First-principles data

am-InGaZnO4, Zn atom (bonded to 4 O; 3.80 Å from the defect) at an O vacancy (charge +2; the missing O was bonded to 2 Ga and 1 Zn; nearest metals Ga at 2.3 Å, Zn at 2.4 Å, Ga at 2.4 Å, Ga at 3.1 Å and In at 3.5 Å) by r2SCAN meta-GGA (remark: such values missed their lab check; a learned potential made the glass; the sign means little, as η is near 1) -> quadrupole coupling C_Q of ⁶⁷Zn 24.3 MHz, field-gradient asymmetry η 0.97